First-principles data

Q: What does HSEsol give for the (010) surface of Mg2AgInS4 (space group Cm) (10.1 Å film)?
A: The theoretical bandgap energy is 2.24 eV.

Task: estimate the DFT-HSE06 result for the (1 0 0) GaNO2Zn2 surface (space group Cmc21) (d_slab = 9.6 Å).
Answer: theoretical bandgap energy 2.89 eV

Q: What does DFT-r2SCAN give for Rh2CuAl3 (space group P2/m)?
A: The theoretical bandgap energy is 0.00 eV.

Task: estimate the HISS result for Mg2Pd9W (space group P4/mmm).
Answer: theoretical bandgap energy 0.00 eV

Task: estimate the DFT-PBEsol result for Hg3Mg6S5SeTe3 (space group P31m).
Answer: theoretical bandgap energy 0.20 eV

Task: estimate the BEEF-vdW result for Pb4S3Se2Sr (space group Immm).
Answer: theoretical bandgap energy 1.15 eV

Task: estimate the DFT-HSE06 result for BaZnInGa2 (space group Imm2).
Answer: theoretical bandgap energy 0.00 eV

Task: estimate the evGW0@PBEsol result for ordered Sn0.125Ge0.875Se (space group Cm).
Answer: theoretical bandgap energy 1.13 eV